Task: estimate the DFT-PBEsol result for a Ni-on-C substitution in 3C-silicon carbide (zero net charge) (remark: from a small supercell, whose images affect the defect strongly; the force constants are rough).
Answer: stretching force constant between nickel and each of its 2 nearest silicon atoms 15.4 eV/Å² and k_stretch(Ni–Si) for the 3rd–4th nearest Si 11.5 eV/Å²